First-principles data

formula; symmetry; case; functional; result
K2Cd3Te4; Ibam; -; r²SCAN; net magnetic moment 0.0 μB per atom
YZr2Co2NiSb3; Imm2; -; r²SCAN; volume 19 Å³ per atom
Ag2SiTe3; Cc; temperature: 600, bands: hse06, carriers: holes, doping: 19; strained cells' stresses (r²SCAN); longitudinal modulus, as AMSET was given it 61 GPa
BePo; P63mc; temperature: 300; r²SCAN; lattice thermal conductivity along c at 300 K by the Boltzmann equation in r2SCAN 34.54 W/(m K)
Na4AgAlTe4; Pbca; (102) face; r²SCAN+rVV10; surface energy 0.3 J/m²
α-Ti; P6_3/mmc; -; r²SCAN; "spread of the superconducting gap over the Fermi surface in r2SCAN, with any correction for spin-orbit coupling 63 %; London penetration depth without defects in r2SCAN, with any correction for spin-orbit coupling 63 nm; coherence length without defects in r2SCAN, with any correction for spin-orbit coupling 148 nm; product of λ and the phonons' mean square energy in r2SCAN, with any correction for spin-orbit coupling 229 meV²; logarithmic mean energy of the phonons that couple 16.8 meV"
YSbSe3; Pnma; -; TASK; calculated excess of the least direct gap over the band gap in TASK 0.08 eV
Ni3In2Sb; P6/mmm; -; r²SCAN; volume 17 Å³ per atom
C20H56Br; Pm; -; r²SCAN+rVV10; "density 0.86 g/cm³; energy above competing phases 46 meV/atom; cohesive energy 3.91 eV/atom; states at Fermi level 0.03 per eV per atom"
Cd2GaAlSb2Te2; Pm; -; r²SCAN; electronic permittivity by r2SCAN 9.80
TiOS; I4/m; temperature: 300; r²SCAN+rVV10; lattice thermal conductivity along c at 300 K by the Boltzmann equation in r2SCAN 5.07 W/(m K)
Ca2Pt3O8; R-3m; -; HSE; formation energy -1.4 eV per atom
Ca4CoHf5Ti5TaO28; P1; -; r²SCAN+rVV10; calculated band gap 1.5 eV
Y3Mg4In7Sn4N18; P3; -; r²SCAN; net magnetic moment 0.0 μB per atom
TlCuO; I-4m2; temperature: 600, bands: hse06, carriers: holes, doping: 19; strained cells' levels (r²SCAN, without spin-orbit coupling); holes' deformation potential 1.3 eV
Li3Sr2NbP4; P-3m1; temperature: 300; derived from AMSET without the carriers' screening of phonons (r²SCAN's bands fitted to HSE06's, with spin-orbit coupling), and from the phonons' Boltzmann equation (r²SCAN); peak figure of merit with holes at 900 K for the lattice scaled from 300 K 0.45
Ta6WMo5N8; Pmm2; -; r²SCAN, intrinsic part, bands filled at 300 K; "spin Hall conductivity in r2SCAN -273 ħ/e S/cm; spin Hall conductivity in r2SCAN with the spin along its own flow 523 ħ/e S/cm"
Mg3Cd5S8; R3m; temperature: 300; Boltzmann equation in PET-MAD, on a structure that the potential relaxed and DFT didn't; "mean lattice thermal conductivity at 300 K by the Boltzmann equation in a learned potential 7.29 W/(m K); lattice thermal conductivity in its best direction at 300 K by the Boltzmann equation in a learned potential 8.93 W/(m K); lattice thermal conductivity in its worst direction at 300 K by the Boltzmann equation in a learned potential 4.00 W/(m K); ratio of the best direction's lattice thermal conductivity to the worst's at 300 K by the Boltzmann equation in a learned potential 2.23; mean lattice thermal conductivity with one isotope of each element at 300 K by the Boltzmann equation in a learned potential 7.60 W/(m K); mean width of the phonons, as a share of their frequency, at 300 K by the Boltzmann equation in a learned potential 0.92 %"
BeAlBS4; I-4; -; r²SCAN; static dielectric constant 7
Cd2SeS; Pna2_1; -; r²SCAN; "shear modulus 16 GPa; Young's modulus 43 GPa"
Y5Ge2Te2; Cmce; -; r²SCAN+rVV10; calculated band gap 0.0 eV
Cs2Ba3O; Pmmn; -; r²SCAN; "width of the clear window above the lowest plasmon 1.02 eV; width of the hyperbolic range of photon energy 0.00 eV; chroma C* 21; lightness L* 72; redness a* 2; yellowness b* 21"
CuBO2; I-4m2; temperature: 300, grain: 20, mass of: B, mass: 27.0; Boltzmann equation in r²SCAN+U, with B's mass set to 27; mean lattice thermal conductivity in grains of 20 nm at 300 K by the Boltzmann equation in r2SCAN+U, with one element's mass changed 24.39 W/(m K)
Ti3Co2Cd; Fd-3m; -; r²SCAN, Reuss's bound at 300 K; Reuss bulk modulus at 300 K by r2SCAN 131.6 GPa
CsRbTlAsTe3; P2_13; temperature: 300; r²SCAN+rVV10; lattice thermal conductivity along c at 300 K by the Boltzmann equation in r2SCAN 0.26 W/(m K)
Sc8Zn3B12; Imm2; -; r²SCAN; "shear modulus 120 GPa; Young's modulus 281 GPa"
Na2CuSb; Cmcm; temperature: 300; Boltzmann equation in r²SCAN+rVV10; "mean lattice thermal conductivity at 300 K by the Boltzmann equation in r2SCAN 1.52 W/(m K); lattice thermal conductivity in its worst direction at 300 K by the Boltzmann equation in r2SCAN 1.35 W/(m K); ratio of the best direction's lattice thermal conductivity to the worst's at 300 K by the Boltzmann equation in r2SCAN 1.36; mean width of the phonons, as a share of their frequency, at 300 K by the Boltzmann equation in r2SCAN 6.63 %; share of the lattice thermal conductivity that is tunnelling between modes at 300 K by the Boltzmann equation in r2SCAN 8.32 %"
LiY2TaO6; P2_1/c; -; HSE; formation energy -3.3 eV per atom
BaSr8La3O12; P4/mmm; -; r²SCAN; "shear modulus 59 GPa; Young's modulus 148 GPa"
CsLuCdSe3; Cmcm; -; HSEsol; net magnetic moment 0.0 μB per atom
AlBPN; R3m; -; r²SCAN+rVV10; net magnetic moment 0.0 μB per atom
Mg4Cu4Sn3Ge; P-43m; -; r²SCAN; bulk modulus 75 GPa